Calculated properties

When GaB4As3PSb in P1 (at 3 GPa) is calculated with HSE06 hybrid DFT (remark: doubtful), the me* is 0.29 mₑ.
We ran GGA-PBEsol on LiAgCuTaTe4 in P222 and found that its me* is 0.92 mₑ.
We ran HSE06 hybrid DFT on potassium hexabromostannate(IV) in I4/m and found that its me* is 0.52 mₑ.
When C10H6S2 in P-1 (at 1.5 GPa) is calculated with SCC-DFTB+LJ (tight binding) (remark: doubtful), the me* is 4.41 mₑ.
When HgBe2Zn2STe4 in P1 is calculated with GGA-PBEsol, the me* is 0.14 mₑ.
When Na2YScTe4 in P2/m is calculated with HSE06 hybrid DFT (remark: doubtful), the me* is 0.50 mₑ.
We ran rMS-RPBEl on ZnIn2S2TeSe in P1 and found that its me* is 0.17 mₑ.
When C10H8N2 in P21/c (at 1.5 GPa) is calculated with BEEF-vdW (remark: doubtful), the me* is 5.45 mₑ.
When ZnMn2TiO6 in R3 is calculated with r²SCAN+rVV10, the me* is 2.17 mₑ.
We ran r2SCAN meta-GGA on Pb5STe4 in R-3m (+2.25% biaxial strain in the (11-20) plane, other dimensions held) and found that its me* is 0.16 mₑ.
When YZrNO2 in I212121 (at 12 GPa) is calculated with GGA-PBEsol, the me* is 0.53 mₑ.
When 4H-carborundum in P63mc (+4.5% shear strain between [1-100] and [11-20]) is calculated with MS2, the me* is 0.35 mₑ. Experiment gives unstrained SiC (4H, P63mc) an electron mass of 0.36 m_e (300 K).